DFT results

Calculations on an N atom (in C9H24N3Zr; bonded to 2 C and Zr, and to Zr of the surface) of the adsorbed product of the step O-H* + Zr(NEtMe)4 → O-Zr(NEtMe)3* + HNEtMe on hydroxylated monoclinic ZrO2(001), with 7.5 bridging OH per nm² (coverage 0.93 per nm²) with PBEsol ΔSCF on r2SCAN+rVV10 geometries (remark: its lab check passed, but had no case like this; the product may have lower forms) yield a core-level N 1s binding energy (from the vacuum level of the adsorbate-free surface, calibrated to one measured line) of 402.72 eV.